Computed values

| Compound | Symmetry | System | Functional | Remark | Electron effective mass [m_e] |
|---|---|---|---|---|---|
| Mg2GeSiSb4 | I-4 | - | r2SCAN | - | 0.38 |
| Cd2Si2P3Bi | C2 | - | r2SCAN | - | 0.17 |
| BiSbO4 | Cm | - | PBEsol | - | 1.03 |
| In4Se3S | R3m | - | HSE06+D3(BJ) | - | 0.13 |
| Sn2Pb3MgTe6 | C2/m | - | r2SCAN | doubtful | 0.21 |
| ScInSe2 | P63/mmc | - | HSE03 | - | 0.37 |
| CdCu2SiTe3Se | Cm | - | AK13 | - | 0.29 |
| ZnCd2Mg3Te6 | P3m1 | - | optB86b-vdW | - | 0.12 |
| Li4NCl | R-3m | (0001) in-plane biaxial strain of +1%, no out-of-plane cell relaxation | GLLB-SC | doubtful | 0.46 |
| Cd5SSe4 | I-4m2 | - | LDA | - | 0.05 |
| Rb2SeBr4 | I4/mmm | - | SG4 | - | 0.71 |
| Ba2SrAs2O8 | R-3m | - | WC | - | 0.40 |